Calculated properties

With r²SCAN, from the optical spectrum, we obtain for Cu1 Mg2 [#70] a plasma frequency ω_p of the free electrons of 5.77 eV.
With G0W0@r²SCAN, we obtain for Ti3SnN [Cmcm] (start: r²SCAN) a G0W0 quasiparticle lifetime of electrons 2 eV above the Fermi level of 3.6 fs, a λ_IMFP of electrons at an energy of 2 eV (G0W0) of 0.7 nm, a G0W0 hole lifetime at 2 eV of 5.0 fs, an inelastic scattering length of holes at 2 eV in the G0W0 approximation of 1.3 nm and a λ_IMFP of electrons at an energy of 5 eV (G0W0) of 0.3 nm.
With r²SCAN, with independent particles, we obtain for Ta2W3Si10 [C2/m] a film k at 365 nm of 2.34 and an optical constant n of the film at a wavelength of 365 nm of 4.14.
With Boltzmann equation in PET-OMat, on a structure that the potential relaxed and DFT didn't, we obtain for O5 Pa1 V1 [#57] (temperature: 300) a Tr(κ_L)/3 at 300 K (BTE, ML interatomic potential) of 5.77 W/m-K, a highest principal lattice thermal conductivity at 300 K from the Peierls–Boltzmann equation with a machine-learned force field of 6.67 W/m-K, a κ_L along the lowest-κ direction at 300 K (MLIP, BTE) of 4.76 W/m-K, a κ_L,max/κ_L,min at 300 K (MLIP, BTE) of 1.40, a direction-averaged LTC in the isotopically pure limit at 300 K (MLP-based phonon BTE) of 5.80 W/m-K and a mean frequency-normalised phonon linewidth at 300 K from MLIP-based Boltzmann transport of 2.19 %.
With r2SCAN, we obtain for Al1 Ir1 Os1 Si3 [#41] a formation energy from the elements of -0.6 eV/atom.
Calculations on As2 Be8 Ge1 Se7 Si2 [#25] with r2SCAN yield a BTE-calculated LTC along the a axis at 300 K using r2SCAN of 62.29 W/m-K, a κ_lat,b (300 K, BTE, r2SCAN) of 61.17 W/m-K, a κ_L along c at 300 K (r2SCAN-BTE) of 29.38 W/m-K, a κ-weighted median phonon MFP (r2SCAN, BTE, 300 K) of 133.9 nm, an isotopically pure average lattice thermal conductivity at 300 K (r2SCAN, BTE) of 70.87 W/m-K and a Γ_4ph/Γ_total of heat-carrying phonons at 300 K (r2SCAN, BTE) of 6.1 %.
With r2SCAN, we obtain for LiBaAgSiTe4 [I-4] a bulk modulus K of 30 GPa.
With r²SCAN+rVV10, we obtain for Ru1 Se2 Si2 [#14] a bulk modulus K of 121 GPa.
Calculations on C1 Hf2 O1 [#123] with r2SCAN yield a calculated density of 13.33 g/cm^3, a formation energy with respect to competing phases of 225 meV/atom, an atomization energy per atom of 7.62 eV/atom and a DOS at the Fermi level of 0.32 per eV per atom.
Calculations on F3 Fr1 Pb1 [#160] with r²SCAN+rVV10 yield a V/N of 22 Å³/atom.
Calculations on h-magnesia with HSE06 yield a computed E_g (direct) of 5.05 eV, a calculated density of 3.04 g/cm^3 and a formation energy with respect to competing phases of 50 meV/atom. Experiment gives MgO (Fm-3m) a band gap of 7.7 eV (direct, optical). Experiment gives MgO (periclase, cubic, Fm-3m) a density of 3.6 g/cm³.
With r2SCAN, we obtain for Al6 Fe6 Tm1 [#71] a V/N of 14 Å³/atom.
Calculations on Hf2 O6 Zr1 [#87] with r²SCAN0, of the electrons alone, at long wavelengths yield an index of refraction of 1.795 and a Δn of 0.167.
Calculations on orthorhombic Ti₃Sn with r2SCAN yield a largest atomic magnetic moment of 0.95 μ_B, a saturation magnetisation μ_0M_s of 0.00 T, an abs(P(E_F)) of 0.00 % and an energetic preference for ferromagnetism over the lowest-lying alternative ordering of -89 meV per magnetic atom.
Calculations on ZnSnN₂ (zinc tin nitride) [#156] with Boltzmann equation in r²SCAN yield a fractional contribution of intermode tunnelling to κ_ph at T = 300 K from the phonon Boltzmann equation in r2SCAN of 3.76 %, a max-to-min anisotropy ratio of the phonon thermal conductivity at 300 K from r²SCAN BTE calculations of 1.11, a κ_lat along the lowest-conductivity axis (T = 300 K, BTE, r²SCAN) of 7.36 W/m-K, a ⟨Γ/ω⟩ (phonon BTE, r2SCAN, 300 K) of 5.00 % and an average lattice thermal conductivity at 300 K (r2SCAN) of 7.6 W/m-K.
Calculations on C1 Ru3 Th1 [#221] with r²SCAN+rVV10 yield a V/N of 15 Å³/atom.
Calculations on a (112̄6)-oriented surface of Ir1 Rh1 S3 [#148] with r²SCAN+rVV10 yield a surface energy per unit area of 1.5 J m⁻².
Calculations on Bi2O2S [Pnnm] with r²SCAN+rVV10 yield a calculated density of 9.09 g/cm^3, a formation energy with respect to competing phases of -45 meV/atom and an atomization energy per atom of 3.89 eV/atom.
Calculations on C1 Cl2 Zr2 [#164] with r²SCAN+D4 yield a calculated density of 4.75 g/cm^3, a formation energy with respect to competing phases of -123 meV/atom and a DOS at the Fermi level of 0.28 per eV per atom.
Calculations on Co6GaP2 [P-62m] with r2SCAN yield a V/N of 11 Å³/atom.
Calculations on B1 Ge1 N4 P1 [#24] with r2SCAN yield a formation energy from the elements of -0.4 eV/atom.
Calculations on a (202̄1)-oriented surface of LiCaPO₄ (lithium calcium orthophosphate) [#173] with r2SCAN (remark: perhaps lowered by a distortion) yield a surface energy per unit area of 1.0 J m⁻².
With r²SCANh, we obtain for B1 C14 N1 Si16 [#25] a formation energy from the elements of -0.3 eV/atom.
With r2SCAN, we obtain for B2 N3 Ni2 Sm3 [#139] (remark: 4f moments left out) a net spin moment of 0.0 μB per atom.
With r2SCAN, we obtain for YI3 [R-3c] a net spin moment of 0.0 μB per atom.
With r²SCAN+rVV10, we obtain for ErCl₃ (erbium(III) chloride) [#12] a formation energy from the elements of -2.7 eV/atom. Experiment gives ErCl3 (γ) a formation enthalpy of -231.8 kcal/mol (298 K).
Calculations on Ge1 K1 Nb1 O6 Sr1 [#216] (temperature: 300) with r2SCAN yield a κ_L along the highest-κ direction at 300 K (r2SCAN, BTE) of 8.94 W/m-K, an isotopically pure average lattice thermal conductivity at 300 K (r2SCAN, BTE) of 9.06 W/m-K, a Γ_4ph/Γ_total of heat-carrying phonons at 300 K (r2SCAN, BTE) of 7.0 %, a κ-weighted median phonon MFP (r2SCAN, BTE, 300 K) of 16.5 nm, a BTE-calculated LTC along the a axis at 300 K using r2SCAN of 8.94 W/m-K and a κ_lat,b (300 K, BTE, r2SCAN) of 8.94 W/m-K.
With r2SCAN, we obtain for a (011̄5)-oriented surface of Al3 Cr1 S6 [#146] a surface energy per unit area of 0.6 J m⁻².
With HSE06, we obtain for TiSiO₄ (titanium orthosilicate) [#63] a V/N of 11 Å³/atom.
Calculations on the (11-23) surface of RuB [P63/mmc] with r2SCAN yield a vacuum work function of 4.7 eV.
With r2SCAN, we obtain for CaLaCu2O4 [I4/mmm] a V/N of 13 Å³/atom.
With r2SCAN, we obtain for Be2 Mg1 Pt2 [#127] a V/N of 12 Å³/atom.